Simulation summary

Formula & Symmetry & Theory & Result \\
\hline
Ba3EuNb2O9 & P-3m1 & DFT-r2SCAN & formation energy -3.19 eV/atom \\
MgCoCm2O6 & P2_1/c & r2SCAN+U & electrons per atom (filled shells, Co 3d) 6.9; band centre from the valence band top (filled shells, Co 3d) -4.00 eV; electrons per atom (filled shells, Cm 6d) 1.2; band centre from the valence band top (filled shells, Cm 6d) -3.29 eV; electrons per atom (filled shells, Cm 5f) 7.1; band centre from the valence band top (filled shells, Cm 5f) -0.87 eV \\
Sc2ZrIn3 & P4/mmm & DFT-r2SCAN & permittivity at 633 nm (ε1) 5.1; permittivity at 633 nm (ε2) 17 \\
Y6Si2TeS3 & C2/m & DFT-r2SCAN & mean Bader basin volume (Y) 16.0 Å³; mean Bader basin volume (Si) 33.7 Å³; mean Bader basin volume (Te) 37.2 Å³; mean Bader basin volume (S) 29.3 Å³ \\
MgTiIr4Zn2 & P4/mmm & DFT-r2SCAN & plasma frequency 5.49 eV; rms Fermi velocity 6.89 ×10⁵ m/s; resistivity times mean free path 11.9 ×10⁻¹⁶ Ω m² \\
Y8Bi3AsTe4 & R-3m & r2SCAN+rVV10 & field gradient Vzz (Bi) 2.83 ×10²¹ V/m²; field gradient's asymmetry (Bi) 0.77; quadrupole coupling size (Bi) 28.9 MHz; highest NQR line (Bi) 4.58 MHz; field gradient Vzz (As) 1.19 ×10²¹ V/m²; field gradient's asymmetry (As) 0.00 \\
ZrNi4Ru & F-43m & DFT-r2SCAN & log moment slope with log volume 2.36; hydrostatic bulk modulus 205 GPa \\
ZnTa2O6 & Imm2 & DFT-r2SCAN & electron mass (along b) 0.63 m_e; electron mass (along a) 0.97 m_e; electron mass (along c) 1.1 m_e \\